DFT results

With r2SCAN+rVV10, we obtain for HfP2O6F2 [P-3m1] a cohesive energy with spin-orbit coupling of 5.94 eV/atom.
Calculations on PtVO4 [I41md] with DFT (r2SCAN) yield a cohesive energy with spin-orbit coupling of 5.19 eV/atom.